Within TASK, O interstitial near the amorphous Al2O3/amorphous InGaZnO4 interface (1.5 Å into the amorphous InGaZnO4 from interface 2, bonded to 1 In + 2 O at charge +2, bonded to 1 Al + 1 Ga + 1 In + 1 Zn at charge -2) (remark: one site in one model; one charge is only metastable; the glass itself may hold the carrier; not converged with the cell's size; the same calculation in HSE06 missed its lab check) is found to have a Fermi level above the amorphous InGaZnO4 VBM at which charge states +2 and +1 have equal formation energy of -0.80 eV.
an O vacancy with 2 of its neighboring O swapped for 2 N, near the a-SiO2/a-InGaZnO4 interface (0.3 Å into the amorphous SiO2 from interface 1) was studied in DFT (r2SCAN) (remark: one site in one model; a metastable level in HSE06; the defect moves or rebonds away from this site; includes a wider rearrangement of the stack; the same calculation in HSE06 missed its lab check), where its Fermi level above the amorphous InGaZnO4 VBM at which charge states +1 and 0 have equal formation energy equals 0.37 eV.
Within TASK, an O vacancy with added S near the interface of amorphous HfO2 on amorphous InGaZnO4 (5.7 Å into the amorphous HfO2 from interface 1) (remark: one site in one model; a metastable level in HSE06; the defect moves or rebonds away from this site; includes a wider rearrangement of the stack; the same calculation in HSE06 missed its lab check) is found to have a Fermi level above the amorphous InGaZnO4 VBM at which charge states +1 and 0 have equal formation energy of 1.24 eV.